Simulation summary

crystal & system & method & remark & result \\
\hline
reduced-density amorphous InGaZnO$_4$ (ρ = 5.53 g cm⁻³) & O atom (of a hydroxyl; neighbours Zn at 2.05 Å (which has 4 O), In at 2.12 Å (5 O); H at 0.967 Å; 0.97 Å from the defect) at interstitial H (charge +1; as a hydroxyl; nearest metals In at 2.5 Å, Zn at 2.6 Å, Zn at 2.8 Å, Ga at 2.9 Å and Zn at 3.2 Å) & LAK ΔSCF on r²SCAN geometries & a learned potential made the glass; without the cell's charged background, about 0.2 eV higher per unit of positive charge & XPS chemical shift ΔE$_b$ of the O 1s level relative to its mean in the defect-free film 1.47 eV \\
amorphous SiO2 with 4.1 OH per nm² & O atom (in a molecule with no bond to the surface; bonded to H and P) of intact adsorbed BuPO3H2, coverage 0.69 per nm² & r²SCAN ΔSCF on r²SCAN+rVV10 geometries & not checked against measurements; one small patch, and a learned potential made the glass; the surface is metastable, as it has a lower form & core-level O 1s binding-energy shift (relative to O bonded to H and P in gaseous BuPO3H2) 0.05 eV; initial-state part of the O 1s shift (relative to O bonded to H and P in gaseous BuPO3H2) 0.68 eV; final-state (screening) part of the O 1s shift (relative to O bonded to H and P in gaseous BuPO3H2) -0.63 eV \\